DFT results

Within r2SCAN meta-GGA, S substituting for Se in MgSeO4 in I-4 (1 in 8) is found to have a calculated largest gap near EF of 4.837 eV and a calculated gap between the highest occupied and lowest unoccupied levels of 4.837 eV.

Bi substituting for Te (10-fold site) in La2STe2 in Cmc21 (1 in 12) was studied in rVV10 (remark: doubtful), where its calculated largest gap near EF equals 0.532 eV.

A neutral missing Li atom (VLi) in tetragonal LiGaI4 (lithium tetraiodogallate) in No. 82 (48-atom cell) was studied in B3PW91, where its calculated largest gap near EF equals 3.267 eV, its net magnetic moment of the simulation cell (spin only) equals 1 μB and its highest spin magnetic moment among all atomic sites equals 0.134 μB.

pyrite-type N2Si was studied in DSH, where its calculated largest gap near EF equals 7.495 eV and its calculated gap between the highest occupied and lowest unoccupied levels equals 7.495 eV.